DFT results

marcasite-type RuAs2 (space group Pnnm), temperature: 300, bands: hse06, carriers: electrons, doping: 19 | AMSET without the carriers' screening of phonons (r²SCAN's bands fitted to HSE06's, with spin-orbit coupling) | mobility of electrons at 300 K by AMSET: 144 cm²/(V s) | mobility of electrons at 300 K by AMSET along the second-best axis: 177 cm²/(V s) | share of polar phonons in the pure crystal's scattering of electrons at 300 K: 97 % | rate at which polar phonons scatter electrons in the pure crystal at 300 K: 19.1 per ps | mobility with 10¹⁹ electrons per cm³ at 300 K by AMSET: 94 cm²/(V s) | conductivity with 10¹⁹ electrons per cm³ at 300 K by AMSET: 151 S/cm
Sc(OCN)(OH)2 (space group Ima2) | DFT-HSE06 | volume: 13 Å³ per atom
LaIrSi3 (space group I4mm), (110) surface | DFT-r2SCAN | work function: 4.0 eV
Cd3InAsS3 (space group P3m1) | r²SCAN+rVV10 | volume: 26 Å³ per atom